r²SCAN shifted to the HSE06 gap predicts that Sc2LiSbO6 (R3) has a photon energy hν at the 1 per micron onset of direct absorption of 5.73 eV, a computed onset–gap separation (E_onset − E_gap) of 0.08 eV, a photon energy hν at the 10 per micron onset of direct absorption of 6.06 eV, a coefficient of direct absorption for 589 nm light of 0.00 per μm and a limiting efficiency of a 0.5-micrometre-thick solar cell based on the direct absorption spectrum of 0.0 %.

r²SCAN+rVV10 predicts that CuRb2Br7 (I4/mmm) has an electron DOS effective mass of 1.1 mₑ, a 300 K effective density of conduction-band states N_C of 3.1e+19 cm^-3, an energy separation to the next conduction band of 1.39 eV, a m_h of 1.2 mₑ, a DOS effective mass m*_DOS (holes) of 8.6 mₑ and an effective density of states at the valence band edge at 300 K of 6.3e+20 cm^-3.

DFT-r2SCAN gives Zn3Ni2Sc2 (C2/m) an elastic constant C46 of 2.2 GPa.

DFT-r2SCAN gives Y3Mg2Pd2CuAl (Amm2) an Al-site V_zz of -0.50 ×10²¹ V/m², a η of the EFG at Al of 0.74, an absolute value of the nuclear quadrupole coupling constant of aluminum of 1.76 MHz and a highest-frequency Al NQR line of 0.487 MHz.

r²SCAN+U gives CaCu3Fe2Sb2O12 (Pn-3) a Cu local moment of -0.64 Bohr magnetons and a Fe local moment of 4.01 Bohr magnetons.

DFT-HSE06 gives C16H16N4OS (P-1) a computed minimum direct band gap of 3.22 eV and a computed band gap including spin-orbit coupling of 3.18 eV.

DFT-r2SCAN gives alpha-diterbium trisulfide an incompressibility of 86 GPa.

DFT-r2SCAN gives PtTa (P4/mmm) an average Bader charge of Ta of 1.17 e and an average Bader charge of Pt of -1.17 e.

r²SCAN+rVV10 predicts that HgPbO (P4/nmm) has an electronic density of states at the Fermi level N(E_F) of 0.047 per eV per atom.

DFT-r2SCAN gives Eu2MgIrO6 (P21/c) a total DOS at the Fermi energy calculated with SOC of 0.78 per eV per atom.

r²SCAN+rVV10 predicts that AuSr2As (R-3m) has a minimum strontium–arsenic bond distance d_min of 3.08 angstrom and a minimum strontium–gold bond distance d_min of 3.26 angstrom.

r²SCAN+rVV10 predicts that ordered BaI0.5Cl1.5 (P-4m2) has an average Bader charge of Ba of 1.60 e, an average Bader charge of I of -0.71 e and an average Bader charge of Cl of -0.83 e.

DFT-r2SCAN gives ZnNi3Mg2 (P63/mmc) an absolute value of the nuclear quadrupole coupling constant of nickel of 18.3 MHz, a highest-frequency Ni NQR line of 9.20 MHz, a Zn-site V_zz of -7.32 ×10²¹ V/m², a η of the EFG at Zn of 0.00, an absolute value of the nuclear quadrupole coupling constant of zinc of 21.6 MHz and a highest-frequency Zn NQR line of 6.48 MHz.

r²SCAN+U gives IrCu2Ba2O6 (C2/m) a formation energy relative to the convex hull of 72 meV per atom, a ρ_calc of 7.31 g cm⁻³ and a spin-orbit-corrected formation energy per atom of -1.675 eV atom⁻¹.

r²SCAN+rVV10 predicts that C5H5Br5 (P21/c) has an effective mass of holes at 4° to the a-axis of 3.6 mₑ, a hole mass along the b-axis of 5.2 mₑ and a m_h* (4° from c*) of 12 mₑ.

DFT-r2SCAN predicts that Y3Ir (Cmcm) has a d ln μ/d ln V of the magnetic moment μ of 0.91 and a bulk modulus of 51.9 GPa.